Computed values

Calculations on C₂₀H₁₆Cl₄Cu₄P₄ (P1̄, triclinic) with rVV10 yield a VRH shear modulus G of 3.77 GPa, a polycrystalline Young's modulus (Hill) of 10.35 GPa and a Poisson's ratio (Voigt–Reuss–Hill average) of 0.372.
With AM05, we obtain for CsK₂Cl₃ (P3̄m1, trigonal) a VRH shear modulus G of 7.80 GPa, a polycrystalline Young's modulus (Hill) of 19.75 GPa, a stiffness matrix element C11 of 23.19 GPa, a stiffness matrix element C12 of 8.04 GPa and a stiffness matrix element C13 of 10.34 GPa.